We ran r2SCAN on orthorhombic K₂Cu₃AlTe₄ (space group C222) and found that its calculated band gap is 1.44 eV.

We ran r2SCAN on tetragonal Pt₂FeAl (space group P4/mmm) and found that its largest atomic moment is 3.22 μB, its magnetisation is 0.00 T, its size of the spin polarisation at Fermi level is 0.00 % and its lead of parallel spins over the best other order is -80 meV per magnetic atom.

When a neutral N vacancy in SrHfAsN (space group P4/nmm) is calculated with r2SCAN, the change of the net moment by a vacancy is 0.00 μB.

When hexagonal ThCu₂Zn₃ (space group P6/mmm) is calculated with r2SCAN, the bulk modulus is 114 GPa.

We ran r2SCAN on hexagonal WC (space group P6₃/mmc) (NSP calculation) and found that its energy of formation is 0.06 eV per atom. In experiments on WC (P-6m2), the formation enthalpy is -37.7 kJ/mol (298 K).

When full-Heusler Co₂VSi is calculated with r2SCAN, the shear modulus is 110 GPa and the Young's modulus is 287 GPa.

We ran r2SCAN on hexagonal Hf₁₁Sn₂N₁₀ (space group P6₃/mmc) and found that its density is 12.92 g/cm³, its energy above competing phases is 32 meV/atom, its cohesive energy is 7.08 eV/atom and its states at Fermi level is 0.16 per eV per atom.

When trigonal Bi₂MgO₆ (0001) (space group P-31m) is calculated with r2SCAN, the surface energy is 0.04 J/m².